Simulation summary

We ran PBEsol on HSE06 geometries on Ga substituting for Sn next to Nb substituting for Sn in rutile SnO2 (charge +1, spin 1/2, about Cs symmetry, nucleus: Sn with 6 O at 2.05 to 2.09 Å, 4.72 Å from the atom with the most spin, mean of 2 alike) (remark: the isotropic part lacks core polarization) and found that its Fermi contact term of the ¹¹⁹Sn hyperfine interaction is 34.2 MHz and its ¹¹⁹Sn dipolar hyperfine coupling T (A∥ = a_iso + 2T) is -0.35 MHz.